DFT results

## CH2OH(ads) on Mo3Si(110) with Si termination
rev-vdW-DF2 results
remark: this method missed its lab check
formation energy (against CH4(g), H2O(g) and H2(g)): 0.86 eV

## Mo(HBr)(NH) adsorbed on Mo/N-terminated β-Mo2N(001)
r2SCAN+rVV10//rev-vdW-DF2 results
remark: the same calculation in rev-vdW-DF2 missed its lab check
formation energy (against Mo(s), HBr(g), NH3(g) and H2(g)): 0.38 eV

## interstitial O in amorphous In-Ga-Zn-O with an In:Ga:Zn atomic ratio of 3:2:1, site with a peroxide local minimum at q = 0, O–cation distances 2.10 Å (In) and 2.12 Å (In) at one end, 2.18 Å (Zn) and 2.21 Å (In) at the other, EF = E_VBM + Eg, w.r.t. ½O2
DD-PBE0 results
remark: a learned potential made the glass; not checked against measurements, and a related check on crystals missed; one site in one model
formation energy (charge 0): 0.80 eV
formation energy (charge -2): -1.57 eV

## single N-for-O substitution in an amorphous oxide with cation composition In:Ga:Zn = 1:3:2, replacing O that had bonds to Ga (1.79 Å), Zn (1.94 and 2.10 Å) and In (2.41 Å), n-type limit (EF at CBM), ½N2 and ½O2 reservoirs
HISS results
remark: a learned potential made the glass; not checked against measurements, and a related check on crystals missed; one site in one model; includes a lasting rearrangement of the glass
formation energy (charge +1): 6.38 eV

## CCCCHCHCH ring adsorbed on Ir(111)
optB88-vdW//rev-vdW-DF2 results
remark: the same calculation in rev-vdW-DF2 missed its lab check
formation energy (against CH4(g) and H2(g)): 7.04 eV

## adsorbed W(C2H5)Cl5 on W(110)
optB88-vdW//rev-vdW-DF2 results
remark: the same calculation in rev-vdW-DF2 missed its lab check; some starts fell apart, so it may be short-lived
formation energy (against W(s), CH4(g), HCl(g) and H2(g)): -2.79 eV

## (CH3)3CNH on Si-terminated tetragonal MoSi2(112)
optB88-vdW//rev-vdW-DF2 results
remark: the same calculation in rev-vdW-DF2 missed its lab check
formation energy (against CH4(g), NH3(g) and H2(g)): 1.28 eV

## CH3CHC adsorbed on Si-terminated IrSi(011) (axes b < a < c)
rev-vdW-DF2 results
remark: this method missed its lab check
formation energy (against CH4(g) and H2(g)): 2.92 eV

## Ti(cyclo[CCHCHCHCH])Cp adsorbed on Si-terminated C54-TiSi2(111)
rev-vdW-DF2 results
remark: this method missed its lab check
formation energy (against Ti(s), CH4(g) and H2(g)): 8.81 eV

## interstitial O in amorphous In-Ga-Zn-O with an In:Ga:Zn atomic ratio of 4:1:1, at a site where it rests at charge 0 as a peroxide ion, with O bonded to Zn at 2.08 Å, In at 2.16 Å, and O bonded to In at 2.18 Å, In at 2.31 Å, Zn at 2.36 Å, Fermi level at the conduction band minimum, against ½O2
DD-PBE0 results
remark: a learned potential made the glass; not checked against measurements, and a related check on crystals missed; a single hole may be bound too weakly; one site in one model
formation energy (charge -1): 0.25 eV

## adsorbed Zn(C2H5)2F on Mo(110)
rev-vdW-DF2 results
remark: this method missed its lab check; a bond is so stretched that an adsorbate may be little more than its pieces; some starts fell apart, so it may be short-lived
formation energy (against Zn(s), CH4(g), HF(g) and H2(g)): 0.98 eV

## CICO adsorbed on Ru(0001)
rev-vdW-DF2 results
remark: this method missed its lab check; some starts fell apart, so it may be short-lived
formation energy (against H2O(g), CH4(g), HI(g) and H2(g)): 5.38 eV

## AlCpI adsorbed on Al/Rh-terminated RhAl(110)
r2SCAN+rVV10//rev-vdW-DF2 results
remark: the same calculation in rev-vdW-DF2 missed its lab check; some starts fell apart, so it may be short-lived
formation energy (against Al(s), CH4(g), HI(g) and H2(g)): 2.57 eV

## interstitial oxygen in amorphous InGaZnO4 quenched at 3 K/ps, peroxo site, q = 0 geometry: d(O–Ga) = 1.92 Å, d(O–In) = 2.22 Å, d(O′–Ga) = 1.94 Å, d(O′–In) = 2.14 Å, EF = EC, vs. ½O2
HISS results
remark: a learned potential made the glass; not checked against measurements, and a related check on crystals missed; one site in one model
formation energy (charge 0): 0.70 eV
formation energy (charge -2): -1.36 eV

## adsorbed Si(CH3)3 on Ni(111)
optB88-vdW//rev-vdW-DF2 results
remark: the same calculation in rev-vdW-DF2 missed its lab check
formation energy (against CH4(g), SiH4(g) and H2(g)): -0.29 eV

## MeCp adsorbed on Rh(111)
rev-vdW-DF2 results
remark: this method missed its lab check
formation energy (against CH4(g) and H2(g)): 4.05 eV

## single F-for-O substitution in an amorphous oxide with cation composition In:Ga:Zn = 2:1:2, O site originally coordinated by Zn (2.01 Å) and three In (2.08, 2.19, 2.24 Å), EF at the CBM, referenced to ½F2 and ½O2
r²SCAN results
remark: a learned potential made the glass; not checked against measurements; one site in one model
formation energy (charge +1): -0.77 eV

## SiICH3 adsorbed on Si-terminated NbSi2(10-12)
optB88-vdW//rev-vdW-DF2 results
remark: the same calculation in rev-vdW-DF2 missed its lab check; some starts fell apart, so it may be short-lived
formation energy (against CH4(g), SiH4(g), HI(g) and H2(g)): -1.25 eV

## interstitial O in amorphous In-Ga-Zn-O with an In:Ga:Zn atomic ratio of 2:1:3, at a site where it rests at charge 0 as a peroxide ion, with O bonded to In at 2.16 Å, In at 2.25 Å, In at 2.29 Å, and O bonded to Zn at 2.07 Å, Zn at 2.10 Å, Fermi level at the conduction band minimum, against ½O2
HISS results
remark: a learned potential made the glass; not checked against measurements, and a related check on crystals missed; one site in one model
formation energy (charge 0): 0.88 eV

## O_i defect in amorphous In-Ga oxide, cation ratio In:Ga = 1:2, at a site where it rests at charge 0 as a peroxide ion, with O bonded to Ga at 2.00 Å, In at 2.27 Å, and O bonded to Ga at 1.91 Å, Ga at 2.02 Å, Fermi level at the conduction band minimum, against ½O2
r²SCAN results
remark: a learned potential made the glass; not checked against measurements, and a related check on crystals missed; a single hole may be bound too weakly; one site in one model
formation energy (charge -1): 0.01 eV

## CCHCHCHC adsorbed on Co(0001)
RPBE//rev-vdW-DF2 results
remark: the same calculation in rev-vdW-DF2 missed its lab check
formation energy (against CH4(g) and H2(g)): 6.75 eV

## Al(CH3CH(CH2)CH3) adsorbed on Al-terminated RuAl(100)
optB88-vdW//rev-vdW-DF2 results
remark: the same calculation in rev-vdW-DF2 missed its lab check
formation energy (against Al(s), CH4(g) and H2(g)): 2.75 eV

## Cl-doped amorphous In-Ga-O (one Cl_O, In:Ga = 2:1), on a threefold O site with Ga (1.85, 1.87 Å) and In (2.30 Å) neighbors in the defect-free host, Fermi energy at the conduction band edge, with respect to ½Cl2 and ½O2
r²SCAN results
remark: a learned potential made the glass; not checked against measurements; one site in one model; may include the glass's own relaxation
formation energy (charge +1): 1.23 eV

## CH2NCH(ads) on CoSi2(111) with Si termination
RPBE//rev-vdW-DF2 results
remark: the same calculation in rev-vdW-DF2 missed its lab check
formation energy (against CH4(g), NH3(g) and H2(g)): 3.96 eV